Calculated properties

compound & space group & case & functional & remark & result \\
\hline
gas-phase reaction MoOF4 + cyclo[CH2SiH2CH2SiH2] → MoO(CH2SiH2CH2SiH2F)F3 & - & second reactant: a molecular model of a carbosilane ring of two Si; surface modeled: a low-k organosilicate & PW6B95-D3(BJ)//ωB97X-D3(BJ) & not checked against measurements & reaction enthalpy ΔH$_r$ (298 K) -115.2 kJ mol⁻¹ \\
gas-phase dissociative electron attachment e⁻ + InCl3(NHMe2) → InCl2(NHMe2)⁻ + Cl & - & - & PBE0-D3(BJ)//ωB97X-D3(BJ) & not checked against measurements & thermodynamic energy threshold E$_{thr}$ at 0 K 1.40 eV \\
4H-SiC & P6$_3$mc, no. 186 & $\mathrm{N_{C}}$–$\mathrm{P_{C}}$ center, 4H polytype, charge +1, spin 1/2, on the hexagonal site of C and the hexagonal site of C, about C1 symmetry, nucleus: Si with 3 C at 1.86 to 1.87 Å and 1 N at 1.88 Å, 3.14 Å from the atom with the most spin & r²SCAN on HSE06 geometries & sensitive to the k-mesh; rough, as it's sensitive to the k-mesh; the isotropic part lacks core polarization & ²⁹Si Fermi contact term -24.0 MHz; anisotropic ²⁹Si hyperfine constant b (A∥ = a + 2b) -2.40 MHz \\
gas-phase reaction CoCl2(NH3) → CoCl2 + NH3 & - & - & ωB97M-V//PBE0-D3(BJ) & this method missed its lab check & bond strength as the dissociation enthalpy at T = 298 K 100.6 kJ mol⁻¹; reaction Gibbs free energy at 298 K and 1 bar 68 kJ mol⁻¹; reaction Gibbs free energy at 500 K and 1 bar 45 kJ mol⁻¹; reaction Gibbs free energy at 700 K and 1 bar 22 kJ mol⁻¹ \\
amorphous SiO$_2$ surface with an OH density of 4.1 nm⁻² & - & tetrakis(dimethylamido)hafnium adsorbed on a full inhibitor layer of trimethoxy(phenyl)silane (bound by SiPh(OMe)3 + H* → SiC8H11O2* + CH4O; 2.1 per nm²), less one molecule per cell,, 1.45 nm² supercell & r²SCAN+rVV10 & one patch of a glass that a learned potential made; the reference layer relaxed to a lower form; the slab has a lower form & d$_{min}$(H_molecule–H_inhibitor) 2.23 Å; height of the precursor Hf atom above the topmost heavy atom of the undisturbed layer -0.9 Å; Bader charge of the adsorbate 0.01 e \\
rutile-type TiO$_2$ with 2 In and 2 Sb substituted on the Ti sublattice per 8-formula-unit cell & - & zero-stress geometry in C2/m, lowest-energy atomic arrangement found, directions of the perfect rutile cell, taking a ≤ b & PBEsol on r²SCAN+rVV10 geometries & not checked against measurements & average BEC of Sb along a 6.13 e; mean Born charge of antimony in the b direction 6.13 e; average Born effective charge of Sb along the c axis 5.06 e; average BEC of O along a -2.51 e; mean Born charge of oxygen in the b direction -2.51 e; average Born effective charge of O along the c axis -2.93 e \\
Al2Ca & Fd-3m & Ca vacancy & r²SCAN + dilute-defect thermodynamics & this method missed its lab check on diffusion in compounds & apparent defect formation energy at 300 °C, stoichiometric composition 1.46 eV; apparent activation energy of defect formation at 300 °C for a 0.2 at.% Al excess 0.56 eV; apparent activation energy of defect formation at 300 °C for a 0.2 at.% Ca excess 2.80 eV \\
Si-I & - & $\mathrm{Ga_{Si}}$–$\mathrm{Li_{i}}$ center, charge 0, atom: Ga with 4 Si at 2.34 to 2.44 Å and 1 Li at 2.39 Å, part of the defect & r²SCAN ΔSCF & such values missed their lab check, which had only other elements; one k-point can split like atoms by about 0.3 eV & Ga 2p core-level shift with respect to Ga_Si in the -1 charge state 0.58 eV; Ga 2p initial-state CLS vs. Ga_Si (q = -1) 0.58 eV; final-state contribution to the Ga 2p core-level shift relative to Ga on the Si site in charge state -1 0.00 eV \\
hydroxylated m-ZrO$_2$($\bar{1}$11) surface (4.5 bridging OH/nm²) & - & reaction Zr(NMe2)4 → Zr(NMe2)3* + NMe2* (with further changes of bonds; Zr(NMe2)4 = tetrakis(dimethylamido)zirconium), 10 Pa gas pressure, 1.33 nm² cell & transition-state theory on r²SCAN+rVV10 & this method missed its lab check on sticking probabilities; a lower path may exist; includes a rearrangement of the surface; with estimated vibrations & log10 of the pre-exponential factor for the reaction from the adsorbed state in s⁻¹ at 250 °C 13.4; base-10 logarithm of the unimolecular rate constant from the adsorbed state in s⁻¹ at 250 °C -0.2 \\
the aqueous cleavage of the Si-C bond of Si(OH)3-CH2SiH3 (a cluster model of SiC or SiCO) by HF2⁻ & - & 2 further explicit waters, etchant at 1 mol/L, associative path & ωB97M-V/C-PCM//B3LYP-D4 & this method missed its lab check & Gibbs free energy barrier at 25 °C (largest rise from the reactants or any preceding minimum) 141.5 kJ mol⁻¹; log10 of the reaction rate per bond in 1/s from the Eyring equation at 25 °C with 1 M etchant -12.0 \\
isolated system of one neutral helium atom and one neutral titanium atom & - & lowest state found, E(AB) − E(A) − E(B) & scalar-relativistic r²SCAN & not checked against measurements; r2SCAN's free Ti atom has a configuration that isn't the lowest in CCSD(T) & potential energy of interaction with the atoms 1.6 Å apart 0.853 eV; potential energy of interaction with the atoms 1.8 Å apart 0.365 eV; potential energy of interaction with the atoms 2 Å apart 0.193 eV; potential energy of interaction with the atoms 2.2 Å apart 0.126 eV; potential energy of interaction with the atoms 2.4 Å apart 0.091 eV \\
clean α-Al$_2$O$_3$(0001) surface & - & etch step *Al + *OH + HF(g) → *Al-F + H2O(g) (HF turning OH into H2O; once the site has reacted with 1 HF), 1.37 nm² surface cell & RPBE//r²SCAN+rVV10 & not checked against measurements; a barrierless path may exist; a higher saddle may lie on the way; a lower path may exist; a surface atom is also pulled from its site; the saddle covers only a later part of the step & ΔE‡ relative to the adsorbed state 1.40 eV; transition state energy with respect to the separated reactants 1.02 eV \\
amorphous indium gallium zinc oxide with an atomic ratio of In:Ga:Zn = 1:1:4 & - & Zn atom (bonded to 3 O and 1 H; to 4 O without the defect; 1.74 Å from the defect) at an O vacancy holding one H (charge +1; as H on metal; the missing O was bonded to 1 Ga and 2 Zn; nearest metals Zn at 1.9 Å, Ga at 1.9 Å, Zn at 2.3 Å, Zn at 3.5 Å and In at 3.6 Å) & r2SCAN & not checked against measurements; a learned potential made the glass; without the cell's charged background, about 0.2 eV higher per unit of positive charge; with the core hole its sign may differ & initial-state zinc 1s core-electron binding energy minus its mean value in the film without defects 0.77 eV; initial-state contribution to the Zn 1s binding energy shift, referenced to the same atom with no defect present 1.08 eV \\
ZrO$_2$ + 6.25 at.% Gd (cation basis), orthorhombic Pbca, antipolar, with 1.56% of O sites empty to balance the dopant charge & - & on a (001) polar-phase template at -1% epitaxial strain, in its own energetically favored orientation, one Zr$_{30}$Gd$_2$O$_{63}$ quasirandom configuration & r²SCAN+rVV10 & not checked against measurements & smallest pseudocubic lattice constant 5.037 Å; intermediate pseudocubic lattice constant 5.140 Å; longest cell edge in the pseudocubic setting 5.224 Å \\
the gas-phase reaction BiMe2(NCO) → BiMe2 + NCO & - & - & a collision-limit estimate on CCSD(T)//PBE0-D3(BJ) & not checked against measurements & log10(k∞,max/s⁻¹) at 200 °C -16.2; log10(k∞,max/s⁻¹) at 300 °C -10.2; log10(k∞,max/s⁻¹) at 400 °C -6.0 \\
the reaction SiHOC(CH3)(CHC(CH3)(O))* → SiOC(CH3)(CHC(CH3)(O))* + H* on Ni/Si-terminated NiSi(010) (axes b < a < c) & - & - & rev-vdW-DF2 & this method missed its lab check & activation energy (E$_a$) relative to the adsorbed reactant state 0.38 eV \\
gaseous Hf(NMe2) & - & name: (dimethylamido)hafnium & binary-encounter-Bethe (BEB) theory on Hartree-Fock orbitals with an ωB97M-V threshold & not checked against measurements; Hartree-Fock's electronic state may differ from DFT's & Maxwellian-averaged ionization rate coefficient at an electron temperature of 2 eV 3e-15 m³/s; Maxwellian-averaged ionization rate coefficient at an electron temperature of 3 eV 1.2e-14 m³/s; Maxwellian-averaged ionization rate coefficient at an electron temperature of 5 eV 4.3e-14 m³/s; Maxwellian-averaged ionization rate coefficient at an electron temperature of 10 eV 1.4e-13 m³/s \\
amorphous Si$_{46}$N$_{32}$C$_{26}$H$_{28}$ (SiCN:H, [H] = 21 at.%) & - & one CO2 molecule & PBE0-D3(BJ) on r²SCAN+rVV10 geometries & not checked against measurements; the glass is a bond-switching model; for the intact gas, which may also react with the glass; may be too low, as a cell with no path isn't counted; in some cells the gas reacts beyond the saddle & median permeation barrier over 2 cells (highest point on the lowest-barrier path through the glass, relative to the free gas) 1.21 eV; activation energy for diffusion, from the most stable site to the top of the easiest path through the glass (median of 2 cells) 1.19 eV \\
rutile-type TiO$_2$ with 2 substitutional Ga on the Ti sublattice and 1 vacancy on the O sublattice per 8-formula-unit cell & - & most energetically favorable configuration examined, (110) film with 0% biaxial misfit strain, symmetry Cm, ideal rutile parent-cell axes a ≤ b & LDA & the same calculation in r2SCAN+rVV10 missed its lab check; functionals disagree on whether it's polar; for one orientation of the dopants; r2SCAN+rVV10 missed a lab check of how strain shifts anatase's soft mode; undoped rutile TiO2 comes out much too soft & soft-mode frequency ω$_s$ in the a direction 42 1/cm; soft-mode frequency (E ∥ b) 42 1/cm; soft TO mode frequency for E ∥ c 143 1/cm; soft-mode share of the a-axis lattice permittivity 0.40; ratio of the soft-mode dielectric strength to the ionic permittivity along b 0.40; proportion of the ionic dielectric response along c arising from the soft phonon 0.14 \\
anatase cell of 8 TiO$_2$ units in which calcium replaces 1 of the titanium atoms and 1 oxygen atom is missing & - & most stable configuration found, fully relaxed cell, Cm symmetry, parent anatase axes a ≤ b & PBEsol on r²SCAN+rVV10 geometries & this method missed its lab check; the anatase cell is probably only metastable & electronic contribution to the permittivity along a 6.01; clamped-ion permittivity along the b axis 5.32; optical dielectric constant along the c axis 5.55 \\
(CH$_3$)$_3$CNH$_2$_ads on rhodium (111) & - & - & r²SCAN+rVV10//rev-vdW-DF2 & the same calculation in rev-vdW-DF2 missed its lab check; the slab's lower magnetic state isn't used & adsorption energy E$_{ads}$ (negative = bound) -1.67 eV; E$_{form}$ (ref. CH$_4$(g), NH$_3$(g), H$_2$(g)) 1.26 eV \\
bixbyite In$_2$O$_3$ & Ia$\bar{3}$, no. 206 & $\mathrm{Cu_{i}}$, net charge +1 per defect, number density 1 x 10^20/cm^3, scattering by free charge carriers excluded & PBEsol (partly with r²SCAN force constants) + T-matrix and Boltzmann transport & the same calculation in r2SCAN missed its lab check on dopants that give free carriers; the defect's scattering is probably a little low; rough, as an atom is too loosely held to be harmonic & κ$_L$ (300 K, massless defect, IFC perturbation only) 6.49 W/m·K \\
interstitial Sc atom in amorphous hydrogenated silicon carbonitride, a-SiCN:H, containing 39 at.% H & - & q = +3, midgap Fermi level, mean over the most stable site in each supercell & DD-PBE0 on r²SCAN geometries & not checked against measurements; the glass is a bond-switching model; the glass settled further in some cells & solution energy relative to a free Sc atom -1.05 eV \\
H impurity at the coincidence interface of (110)-oriented Mo and (0001)-oriented Ti & - & one impurity atom per 1.05 nm², near-coincidence match of 15:14 surface cells, in-plane rotation 0.4°, misfit accommodated by straining the titanium 1.4% and -0.6% & r2SCAN & this method missed its lab check; an idealized interface, with no sites tried inside the Ti; the partner has distorted; the host has moments that may be an artifact & ΔW$_{sep}$ per solute atom (Rice-Wang), solute on the Mo fracture surface, negative for embrittlement -0.03 eV; change in work of separation per unit area (solute on the Mo fracture surface) 0.00 J/m^2 \\